Simulation summary

With LDA, we obtain for orthorhombic GeS (space group Pnma) (+3.6% shear strain between [010] and [001]) (remark: doubtful) an optical constant k at λ = 589 nm of 1.145. With HSE, we obtain for chalcopyrite AgGaSe2 (space group I-42d) (remark: doubtful: two programs disagree under PBEsol) an optical constant k at λ = 589 nm of 0.217. With r2SCAN+rVV10, we obtain for lead(II) sulfide (space group Cmcm) (at 4 GPa) (remark: doubtful) an optical constant k at λ = 589 nm of 0.776. With rev-vdW-DF2, we obtain for SnAsS3 (space group C2/m) (remark: doubtful) an optical constant k at λ = 589 nm of 1.373 and a real part of the complex refractive index at 193 nm of 1.475.